Formula & Symmetry & Case & Theory & Remark & Result \\
\hline
ScNi₂P₂ & I4/mmm & - & HISS & - & N(E) within ~0.4 eV of EF 0.209 states/eV per atom \\
V₂CrMn & Fm3̄m & - & DFT-r2SCAN & - & N(E) within ~0.4 eV of EF 0.632 states/eV per atom \\
TaW₅Mo₂ & Pbam & neutral W-site vacancy (site 3 of 3), 32-atom cell & DFT-HSE06 & - & N(E) within ~0.4 eV of EF 0.395 states/eV per atom \\
WPd₁₂Sn₃ & P4/mmm & neutral W on the Sn site (site 2 of 2), 32-atom cell, from the pure elements & DFT-r2SCAN & - & defect formation energy 3.08 eV \\
La₅NO₂Se₄ & C2/m & - & SevenNet-0 (machine-learned potential) & - & θD^el 257.5 K \\
Nb2RuCo3 & P63/mmc & (10-10) surface, 12.4 Å film & DFT-r2SCAN & - & net magnetization 0.77 Bohr magnetons per atom \\
Co₂NiAl & I4̄m2 & neutral Al on the Co site (site 1 of 2), 32-atom cell, from the pure elements & DFT-PBEsol & - & defect formation energy -0.04 eV \\
Nb2AlC MAX phase & P63/mmc & Mo substituting for Al, 1 in 8 & DFT-r2SCAN & - & a 3.104 Å; unit cell dimension c 14.00 Å; mean dopant-site bond length (CN = 12) 2.997 Å; change in cell volume per atom 0.301 % \\
AgCu₂I₄ & I4̄ & - & r²SCAN-L & - & N(E) within ~0.4 eV of EF 0.810 states/eV per atom \\
ThFe₄P₁₂ & Im3̄ & neutral Fe on the P site, 34-atom cell & DD-r²SCANH & - & computed widest band gap in the vicinity of the Fermi level 0.568 eV; computed occupied-unoccupied gap 0.568 eV; total spin magnetic moment of the cell 1 Bohr magnetons; largest local magnetic moment (spin contribution) 1.945 Bohr magnetons \\
Fe₉O₁₀ & P1̄ & neutral Fe interstitial, 38-atom cell, Fe-rich & DFT-r2SCAN & not the ground state; doubtful & defect formation energy 1.33 eV \\
Mg₄IrRhSn₂ & P6̄m2 & neutral Rh on the Mg site (next to 1 Ir, 4 Mg, 3 Rh and 3 Sn), 32-atom cell & DFT-r2SCAN & - & average outward displacement of the defect's nearest neighbors -0.134 Å; greatest distance moved by any host atom 0.467 Å \\